DFT results

tetragonal TiCo$_{4}$Al$_{3}$ (I4/mmm), under 9 GPa by WC -> density of states within about 0.2 eV of the Fermi level 0.646 states/eV per atom, spin polarisation near the Fermi level 37.22 %, largest spin moment on one atom 0.227 μB
orthorhombic La$_{4}$AsPTe$_{2}$ (Pmm2) by DFT-HSE06 -> density of states within about 0.2 eV of the Fermi level 0.285 states/eV per atom
tetragonal Fe$_{7}$Ge (I4/mmm) by DFT-r2SCAN -> density of states within about 0.2 eV of the Fermi level 0.566 states/eV per atom, spin polarisation near the Fermi level -41.05 %, largest spin moment on one atom 2.906 μB
monoclinic Ca$_{3}$Hg$_{2}$AsP$_{3}$ (Cm) by LAK -> density of states within about 0.2 eV of the Fermi level 0.032 states/eV per atom
Ti4W5 (P-3m1), +1% biaxial strain in the (10-10) plane by DFT-r2SCAN -> density of states within about 0.2 eV of the Fermi level 1.228 states/eV per atom, energy relative to the unstrained cell 3.223 meV/atom, mean in-plane stress, positive in tension 2.885 GPa
monoclinic WCo$_{2}$ (C2/m), under 3 GPa by HISS -> density of states within about 0.2 eV of the Fermi level 0.515 states/eV per atom
Sn2Hg2SSeTe2 (R3m) by DFT-PBEsol -> density of states within about 0.2 eV of the Fermi level 0.239 states/eV per atom
ZrPd2Al (P63/mmc) by DFT-r2SCAN -> density of states within about 0.2 eV of the Fermi level 0.610 states/eV per atom
tetragonal MgCdTe$_{2}$ (P4/mmm) by r²SCAN+D4 -> density of states within about 0.2 eV of the Fermi level 0.272 states/eV per atom, mean Fermi velocity 3.707 10⁵ m/s
Fe3Pt2Ni (P3m1) by optB86b-vdW -> density of states within about 0.2 eV of the Fermi level 1.057 states/eV per atom, spin polarisation near the Fermi level -64.13 %, largest spin moment on one atom 2.832 μB
rutile vanadium dioxide, uniaxial [110] strain of -2.25% by DFT-r2SCAN -> density of states within about 0.2 eV of the Fermi level 0.462 states/eV per atom, spin polarisation near the Fermi level 100 %, largest spin moment on one atom 0.973 μB, energy relative to the unstrained cell 7.727 meV/atom, uniaxial stress, positive in tension -11.54 GPa
Fe2Co5Ni3 (P3m1) by DFT-PBEsol -> density of states within about 0.2 eV of the Fermi level 1.053 states/eV per atom, spin polarisation near the Fermi level -54.40 %, largest spin moment on one atom 2.248 μB
ScMnPd4 (F-43m) by DFT-PBEsol -> density of states within about 0.2 eV of the Fermi level 0.596 states/eV per atom, spin polarisation near the Fermi level -28.17 %, largest spin moment on one atom 4.118 μB
hexagonal MoIr$_{2}$ (P6/mmm), constrained to the MoNi$_{2}$ lattice by DFT-PBEsol -> density of states within about 0.2 eV of the Fermi level 0.666 states/eV per atom
tetragonal Al$_{2}$GeO$_{2}$ (I4/mmm) by DFT-r2SCAN -> density of states within about 0.2 eV of the Fermi level 0.246 states/eV per atom
Co3AgNi4 (P4/mmm) by DFT-r2SCAN -> density of states within about 0.2 eV of the Fermi level 0.825 states/eV per atom, spin polarisation near the Fermi level -65.97 %, largest spin moment on one atom 1.993 μB